First-principles data

HSE06 ΔSCF on r2SCAN+rVV10 geometries predicts that a C atom (bonded to 3 H and N; one of 2 alike) of intact adsorbed AlH3(NEtMe2) on α-cristobalite SiO$_2$ (101) with silanol number α$_{OH}$ = 4.9 nm⁻² (single silanols) (adsorption density 0.61 nm⁻²) (remark: its lab check passed, but had no case like this) has a C 1s core-electron binding energy (CEBE) from the adsorbate-free substrate's vacuum level on a scale anchored to one measured line of 291.69 eV.